Computed values

fluorinated monoclinic HfO$_{2}$($\bar{1}$11) surface (18.3 F/nm²), As atom (bonded to 3 H, and to Hf of the surface) of intact adsorbed AsH3, coverage 0.76 per nm² by PBEsol ΔSCF on r2SCAN+rVV10 geometries (remark: its lab check passed, but had no case like this; the surface is metastable, as it has a lower form; its calibration, in a metal, may not carry over; a bond of the surface opens) -> As 3d5/2 BE (vs. E$_{vac}$ of the adsorbate-free surface, one-point calibration to experiment) 49.07 eV
O-deficient site (V_O) with 2 H added, close to the a-ZrO$_{2}$/a-SiO$_{2}$ interface, 0.3 Å into the amorphous ZrO2 from interface 1 by HSE06 (remark: one site in one model) -> net spin polarization N↑ − N↓ in charge state 0 0.00 μ_B
O-deficient site (V_O) with 2 H added, close to the a-ZrO$_{2}$/a-Al$_{2}$O$_{3}$ interface, 0.1 Å into the amorphous Al2O3 from interface 1 by r2SCAN (remark: one site in one model; includes a wider rearrangement of the stack; a lower structure may be missing; the passivant doesn't stay bonded at the defect; not checked against measurements) -> binding energy (positive if bound) relative to 2 separate atoms of interstitial H 4.7 Å into the amorphous Al$_{2}$O$_{3}$, Fermi level at the VBM of amorphous ZrO$_{2}$ 0.38 eV, binding energy (positive if bound) relative to 2 separate atoms of interstitial H 4.7 Å into the amorphous Al$_{2}$O$_{3}$, Fermi level at mid-gap of amorphous ZrO$_{2}$ 0.38 eV
OH-terminated α-cristobalite SiO$_{2}$(101) with 4.9 OH nm⁻² as single silanols, reaction O-Si(SiCl3)Cl(OH)* + H2O → O-Si(SiCl3)(OH)2* + HCl (co-reactant's ligand exchange; following O-H* + Si2Cl6 → O-Si(SiCl3)Cl2* + HCl and then O-Si(SiCl3)Cl2* + H2O → O-Si(SiCl3)Cl(OH)* + HCl; the grafted Si is bonded to one O of the surface; SiCl3 = trichlorosilyl), 1.63 nm² cell by rev-vdW-DF2//r2SCAN+rVV10 (remark: r2SCAN+rVV10 missed its lab check on barriers; a higher saddle may lie on the way; a lower path may exist) -> activation energy E$_{a}$ measured from the adsorbed state 1.17 eV, ΔE$_{TS}$ (vs. separated reactants) 0.44 eV, transition-state energy relative to the adsorbed products 0.84 eV
freestanding (111)-oriented nonpolar Pbcn ZrO$_{2}$ thin film with a thickness of 5 cation layers, indexed on a 5.0 × 5.6 × 5.2 Å cell, with 1 HF taken up on each face per 48 Å² cell by r2SCAN+rVV10 (remark: not checked against measurements; the Pbcn crystal isn't quite a minimum; it may have no barrier to the lower form; sensitive to the arrangement of H; only metastable) -> ⟨d(OH–cation)⟩ for OH shared by 2 cations (lower-vacuum-level surface) 2.24 Å, average net Bader charge of OH with 2 cation neighbors at the lower-vacuum-level surface -0.68 e
gas-phase protolysis Ru(acac)2(CO)2 + HCl → Ru(acac)Cl(CO)2 + Hacac, Hacac: acetylacetone (enol), acac: acetylacetonate by PW6B95-D3(BJ)//ωB97X-D3(BJ) (ωB97X-V for some structures) (remark: the same calculation in ωB97M-V missed its lab check on activation energies) -> ΔH‡(298 K) relative to separated reactants on the singlet surface 67.0 kJ mol⁻¹
zincblende GaP, Mg–vacancy complex (Mg$_\text{Ga}$–Vac$_\text{P}$), charge -1, spin 1/2, about Cs symmetry, nucleus: Ga with 3 P at 2.38 to 2.46 Å, 3.62 Å from the atom with the most spin, mean of 2 alike by r2SCAN on HSE06 geometries (remark: the isotropic part lacks core polarization; in a test radical the isotropic part was over 25% off the all-electron value) -> isotropic hf interaction constant a of ⁶⁹Ga 358 MHz, axial hyperfine coupling constant b of ⁶⁹Ga (with A∥ = a + 2b) 11.8 MHz
MoH$_{2}$Cl$_{2}$ + BH$_{3}$ → MoH$_{3}$Cl + BH$_{2}$Cl (gas-phase ligand exchange) by transition-state theory with Eckart tunneling on ωB97M-V//ωB97X-D3(BJ) (remark: not checked against measurements; in ωB97M-V at 300 °C it's limited by the products' separation, so only an upper bound; overstated, as the saddle lies below the reactants; the pair may be trapped as a complex) -> log10 per-collision reaction probability (HPL, 100 °C) -6.9, log10 per-collision reaction probability (HPL, 200 °C) -5.4, log10 per-collision reaction probability (HPL, 300 °C) -4.4, log10 per-collision reaction probability (HPL, 400 °C) -3.8
reaction Ru(Me-amd)2(CO)2* → Ru(Me-amd)2(CO)* + CO* on Ru(10-15) precovered with 5.9 Si per nm², 1.69 nm² cell, Me-amd: N,N'-dimethylacetamidinate by harmonic transition-state theory on RPBE//rev-vdW-DF2 (remark: an adsorbed state may be short-lived; no saddle, as the path falls straight to the products; may be too fast, as any rise to the separated fragments isn't counted; the reactant is unbound in this method, so this means little) -> base-10 logarithm of the forward reaction rate constant in s⁻¹ at 200 °C 13.0, base-10 logarithm of the forward reaction rate constant in s⁻¹ at 300 °C 13.1, base-10 logarithm of the forward reaction rate constant in s⁻¹ at 400 °C 13.1
cubic Pt in #225, phosphorus replacing platinum at the intrinsic stacking fault on the (111) plane by RPBE on r2SCAN geometries (remark: not checked against measurements; a lower structure may be missing) -> E$_{seg}$ at the site nearest the fault plane, negative for binding -0.175 eV
(V_O + 2F) defect near the interface of orthorhombic Hf$_{0.5}$Zr$_{0.5}$O$_{2}$(100) on an amorphous Al$_{2}$O$_{3}$ layer, 0.0 Å into the amorphous Al2O3 from interface 1 by TASK (remark: one site in one model; shallow levels aren't counted; includes a wider rearrangement of the stack) -> lowest-formation-energy charge state at the VBM of orthorhombic Hf$_{0.5}$Zr$_{0.5}$O$_{2}$ 2 e, stable charge state (E$_{F}$ at CBM of orthorhombic Hf$_{0.5}$Zr$_{0.5}$O$_{2}$) -2 e
SF$_{6}$/hydroxylated bixbyite In$_{2}$O$_{3}$(111), bridging OH density 3.4 nm⁻², coverage 0.56 per nm², intact by r2SCAN+rVV10 -> shortest nonbonded distance from F of the adsorbed species to In of the substrate surface 2.94 Å, largest S-F bond length change, adsorbed minus free molecule 0.006 Å
gaseous Ge(OH)(iPr-amd), name: (N,N'-diisopropylacetamidinato)(hydroxo)germanium by binary-encounter-Bethe (BEB) theory on Hartree-Fock orbitals with an ωB97M-V threshold (remark: this method missed its lab check) -> maximum total EI cross section 28.7 Å²
oxygen interstitial close to the amorphous HfO$_{2}$/amorphous InGa$_{3}$Zn$_{2}$O$_{8}$ interface, 0.7 Å into the amorphous HfO2 from interface 1, bonded to 1 O at charge +2, bonded to 2 Hf + 2 Zn at charge -2, Fermi level at the VBM of amorphous InGa3Zn2O8, against O2 molecules by HISS (remark: one site in one model; includes a wider rearrangement of the stack; not converged with the cell's size; not checked against measurements) -> formation energy for a defect charge of 0 0.51 eV
rocksalt MgO, N–Na complex (N$_\text{O}$–Na$_\text{Mg}$), charge 0, spin 1, about C2v symmetry, nucleus: O with 5 Mg at 2.02 to 2.12 Å and 1 Na at 2.22 Å, 3.08 Å from the atom with the most spin, mean of 4 alike by HSE06 -> ¹⁷O principal hyperfine coupling constant (smallest in magnitude) 0.65 MHz, ¹⁷O A-tensor eigenvalue of intermediate magnitude 0.67 MHz, largest-magnitude principal value of the ¹⁷O hyperfine tensor -5.99 MHz, core contribution to the ¹⁷O Fermi contact term 1.62 MHz
adsorbed (CH$_{3}$)$_{3}$CNH$_{2}$ on Rh(111) (cyclopentadienyl precoverage 1.9 nm⁻²), 1.57 nm² cell by r2SCAN+rVV10//rev-vdW-DF2 (remark: the same calculation in rev-vdW-DF2 missed its lab check on clean surfaces; the slab's lower magnetic state isn't used; the clean surface's cell may differ in width) -> adsorption energy difference from the bare surface (positive if weaker) 0.22 eV